Formula, System, Theory, Remark, Result
C-for-Si substitution at the fluorite CoSi₂ Σ3 (112)[11̄0] STGB, "one Si atom replaced by solute per 1.04 nm² of GB, 1.2 Å from the boundary plane", DFT (r2SCAN), not checked against measurements, E_seg relative to a substitutional site in bulk CoSi₂ (negative if bound) -0.88 eV
Co substituting for Si at the coincidence interface of Si-terminated CoSi2(111) with Ta-terminated WC-type TaN(0001), "one antisite atom per 0.86 nm², matched at 7:12 surface cells, rotated by 10.9°, TaN strained by -2.2% and -2.2%", RPBE, "not checked against measurements; an idealized interface, with no sites tried inside the TaN; the antisite atom relaxes over 1 Å off that site", "solute binding energy at the most stable site relative to a substitutional site in bulk CoSi₂, negative if bound -0.63 eV"